Simulation summary

r2SCAN+rVV10//rev-vdW-DF2 gives the reaction Rh(cod)(Cp)* → Rh(Cp)* + cod* on Rh(211) precovered with 11.2 H per nm² (1.78 nm² cell, cod: 1,5-cyclooctadiene) (remark: the same calculation in rev-vdW-DF2 missed its lab check on clean surfaces' barriers; DFT didn't follow the whole path; the slab's lower magnetic state isn't used; the clean surface's value is doubtful) an energy of the transition state less that on the clean surface, both relative to the gas of 2.04 eV.